formula, system, method, remark, result
initially clean Ge(100)-p(2×2) with buckled dimers after adsorption of 6.3 I atoms per nm², "reaction I(g) → I(surface), 1.28 nm² cell", r2SCAN+rVV10, this method missed its lab check on metals, mean reaction energy (from zero up to this coverage) -2.65 eV
"GaN(10-10) with one OH on each top Ga and one H on each top N, after adsorption of 6.1 HCl per nm²", "reaction HCl(g) → HCl(surface, split or whole), 0.99 nm² cell", r2SCAN+rVV10, "not checked against measurements; a rebuilt layer, which a real surface needn't reach", mean reaction energy (from zero up to this coverage) -1.12 eV; mean reaction energy (from 4.1 per nm² up to this coverage) -0.96 eV